CCSD(T) embedded in RPA+ gives N migration by the interstitial mechanism in AlAs (zinc-blende, charge -1) a migration energy barrier for 3D percolation of 1.63 eV.
DFT-r2SCAN predicts that the (10-11) surface of SrBi2O6 (space group P-31m) (ending in O over O and Bi) has a calculated band gap energy at the crystal face of 1.27 eV.
DD-RSH-CAM predicts that H at an interstitial site (H<sub>i</sub>) in Zn<sub>4</sub>SeS<sub>3</sub> (space group P-43m, cubic) has a (+1/-1) thermodynamic transition level above the valence band edge of 2.35 eV and a (+1/-1) thermodynamic transition level below the conduction band edge of 1.39 eV.
r2SCAN+rVV10 predicts that CuC<sub>4</sub>ONH<sub>7</sub>Cl(010) surface (space group C2/m, monoclinic) (2 H termination above Cl) has a tensile surface stress τ averaged over in-plane directions of 0.0 N/m.